Simulation summary

When perovskite-phase SrTiO3 ((001) film, -0.5% epitaxial strain, I4cm structure, pseudocubic cell with a ≤ b) is calculated with PBEsol on r²SCAN+rVV10 geometries (remark: this method missed its lab check), the optical permittivity along a is 6.30, the optical permittivity along b is 6.30 and the optical permittivity along c is 6.16.

We ran GGA-PBEsol on rutile TiO2 with 2 Ti replaced by Pb and 2 oxygen vacancies in a supercell of 8 formula units (lowest in energy of the arrangements tried, relaxed to σij = 0, Cm space group, indexed on the ideal rutile cell with a ≤ b) (remark: the same calculation in PBEsol on the r2SCAN+rVV10 structure missed its lab check; the rutile cell is probably only metastable; the rutile cell is partly reconstructed) and found that its optical permittivity along a is 6.97, its optical permittivity along b is 6.97 and its optical permittivity along c is 6.84.

When a (111)-oriented SrTiO3/CaHfO3 perovskite superlattice (1 and 1 cation planes in turn, stress-free, space group Pc, pseudocubic axes a ≤ b ≤ c) is calculated with GGA-PBEsol (remark: the same calculation in PBEsol on the r2SCAN+rVV10 structure missed its lab check), the optical permittivity along a is 5.22, the optical permittivity along b is 5.24 and the optical permittivity along c is 5.24.

When perovskite SrTiO3 with 1 Ti replaced by Ta and 1 O by N in a supercell of 4 formula units (zero-stress geometry in P4, lowest-energy atomic arrangement found, axes chosen so that apc ≤ bpc ≤ cpc) is calculated with GGA-PBEsol (remark: the same calculation in PBEsol on the r2SCAN+rVV10 structure missed its lab check), the optical permittivity along a is 6.16, the optical permittivity along b is 6.16 and the optical permittivity along c is 6.73.

When a rutile TiO2 supercell (8 formula units) with 1 Ga and 1 V substituting for Ti atoms (most stable configuration found, cell and ions fully relaxed, P1 symmetry, ideal rutile axes (a ≤ b)) is calculated with PBEsol on r²SCAN+rVV10 geometries (remark: this method missed its lab check), the optical permittivity along a is 6.62, the optical permittivity along b is 6.73 and the optical permittivity along c is 7.84.

We ran DFT-LDA on a (001)-oriented TiO2/HfO2 superlattice in the rutile structure (1 and 3 cation planes in turn, stress-free, space group Cmmm, the ideal rutile cell's axes a ≤ b) (remark: the same calculation in PBEsol on the r2SCAN+rVV10 structure missed its lab check) and found that its optical permittivity along a is 5.23, its optical permittivity along b is 5.23 and its optical permittivity along c is 5.90.

When perovskite-phase SrTiO3 with 1 tungsten substituted for titanium and 1 strontium vacancy for every 4 formula units (zero-stress geometry in P1, lowest-energy atomic arrangement found, axes chosen so that apc ≤ bpc ≤ cpc) is calculated with GGA-PBEsol (remark: the same calculation in PBEsol on the r2SCAN+rVV10 structure missed its lab check), the optical permittivity along a is 6.22, the optical permittivity along b is 6.18 and the optical permittivity along c is 5.98.

When rutile-structured TiO2 with 1 magnesium substituted for titanium and 2 interstitially incorporated hydrogen per 8 formula units (lowest in energy of the arrangements tried, relaxed to σij = 0, Cm space group, indexed on the ideal rutile cell with a ≤ b) is calculated with PBEsol on r²SCAN+rVV10 geometries (remark: this method missed its lab check), the optical permittivity along a is 6.02, the optical permittivity along b is 6.08 and the optical permittivity along c is 7.12.